Crystal	Space group	Method	Remark	Result
orthorhombic La4RuN5	Immm	r2SCAN+rVV10	-	largest atomic magnetic moment 0.72 μB; μ_0M_s 0.06 T; absolute value of the spin polarization at E_F 38 %; energy by which FM order is favored over the best competing order 7 meV per magnetic atom
trigonal CsCoMn2O6	P-31m	r2SCAN+U	the magnetic order is undecided	largest atomic magnetic moment 2.67 μB; μ_0M_s 0.47 T; energy by which FM order is favored over the best competing order 0.0 meV per magnetic atom
K2BiNi3O8	P21/c	r2SCAN+U	the magnetic order is undecided	largest atomic magnetic moment 1.02 μB; μ_0M_s 0.18 T; energy by which FM order is favored over the best competing order 0.0 meV per magnetic atom
cubic MnIr2Se4	Fd-3m	r2SCAN	-	largest atomic magnetic moment 4.21 μB; μ_0M_s 0.00 T; energy by which FM order is favored over the best competing order -51 meV per magnetic atom
Ni15Ti4O24	P-3m1	r2SCAN+U	-	largest atomic magnetic moment 1.69 μB; μ_0M_s 0.43 T; energy by which FM order is favored over the best competing order -45 meV per magnetic atom
tetragonal KMn2As2	I4/mmm	r2SCAN	-	largest atomic magnetic moment 3.78 μB; μ_0M_s 0.00 T; absolute value of the spin polarization at E_F 0.00 %; energy by which FM order is favored over the best competing order -240 meV per magnetic atom
monoclinic GdNbO3	P21	r2SCAN	-	largest atomic magnetic moment 6.84 μB; μ_0M_s 0.00 T; energy by which FM order is favored over the best competing order -4.2 meV per magnetic atom
rhombohedral Bi2CoCrO6	R3	r2SCAN+U	-	largest atomic magnetic moment 2.41 μB; μ_0M_s 0.30 T; energy by which FM order is favored over the best competing order 25 meV per magnetic atom
tetragonal La3MnON4	I4/mcm	r2SCAN+U	-	largest atomic magnetic moment 1.60 μB; μ_0M_s 0.00 T; energy by which FM order is favored over the best competing order -18 meV per magnetic atom
monoclinic Cu2Ti2GeO8	C2/m	r2SCAN+U	-	largest atomic magnetic moment 0.72 μB; μ_0M_s 0.00 T; energy by which FM order is favored over the best competing order -3 meV per magnetic atom
Ni2O3	C2/m	HSE06	-	largest atomic magnetic moment 1.68 μB; μ_0M_s 0.00 T; energy by which FM order is favored over the best competing order -63 meV per magnetic atom
tetragonal FePt3Be2	P4/mmm	r2SCAN	-	largest atomic magnetic moment 3.33 μB; μ_0M_s 0.58 T; absolute value of the spin polarization at E_F 28 %; energy by which FM order is favored over the best competing order 4 meV per magnetic atom